Computed values

Within ωB97M-V, the gas-phase reaction Y(OMe)3 + NH3 → Y(NH2)(OMe)2 + MeOH (remark: not checked against measurements; the saddle lies below the separated products; the reactants first form a complex; the barrier from the reactants' complex may be much higher) is found to have a ΔG‡ (298 K, 1 bar), one step, relative to separated reactants of 18 kJ mol⁻¹, a ΔG‡ (500 K, 1 bar), one step, relative to separated reactants of 49 kJ mol⁻¹, a ΔG‡ (700 K, 1 bar), one step, relative to separated reactants of 80 kJ mol⁻¹ and a ΔS^‡ of the elementary step at 298 K and 1 bar, vs. separated reactants of -148 J/(mol K).